1. hydroxylated monoclinic HfO2(-111), with 2.3 terminal OH, 2.3 bridging OH and 2.3 H2O per nm², recoil ejection of OH from the surface, 1.31 nm² cell, 0 K, initial velocity along the outward normal given to the whole OH unit, which is anchored by 1 O-Hf bond and whose O sits 0.56 Å below the top atom: r2SCAN+rVV10 on r2SCAN geometries (remark: not checked against measurements) energy to remove a neutral OH fragment to infinity without any relaxation 6.13 eV